Computed values

Task: estimate the DFT-PBEsol result for Ba1 Pt1 Sb1 [P-6m2, #187].
Answer: logarithmic average frequency of the Eliashberg function α²F(ω) with spin-orbit effects 7.0 meV, London penetration depth λ<sub>L</sub> in the clean limit, including SOC 65 nm, ξ<sub>clean</sub> (incl. spin-orbit coupling) 99 nm, relative spread of the superconducting gap Δ<sub>k</sub> across the Fermi surface with spin–orbit coupling (SOC) 40 % and λ⟨ω²⟩ with SOC 67 meV²

Task: estimate the DFT-PBEsol result for Li1 Pb3 [Pm-3m, #221].
Answer: logarithmic average frequency of the Eliashberg function α²F(ω) with spin-orbit effects 5.4 meV, London penetration depth λ<sub>L</sub> in the clean limit, including SOC 52 nm, ξ<sub>clean</sub> (incl. spin-orbit coupling) 68 nm, relative spread of the superconducting gap Δ<sub>k</sub> across the Fermi surface with spin–orbit coupling (SOC) 13 % and λ⟨ω²⟩ with SOC 83 meV²

Q: What does DFT-PBEsol give for Th2Pb [I4/mcm]?
A: The logarithmic average frequency of the Eliashberg function α²F(ω) with spin-orbit effects is 8.5 meV and the λ⟨ω²⟩ with SOC is 30 meV².